Simulation summary

We ran r2SCAN+rVV10 on SrBiO2I (Cmcm) and found that its phononic thermal conductivity κph parallel to the crystallographic a axis at 300 K from the BTE at the r2SCAN level is 4.07 W/m·K, its BTE-calculated b-direction phonon thermal conductivity κph at 300 K in r2SCAN is 1.39 W/m·K, its lattice thermal conductivity along the c axis at 300 K (BTE, r2SCAN) is 6.10 W/m·K, its mean free path above which phonons carry half of the heat at 300 K (Boltzmann transport, r²SCAN) is 23.3 nm, its κL (avg., isotopically pure, 300 K, r2SCAN-BTE) is 3.85 W/m·K and its four-phonon (4ph) share of scattering among the phonons responsible for heat transport at 300 K from the Peierls–Boltzmann equation in r2SCAN is 9.7 %.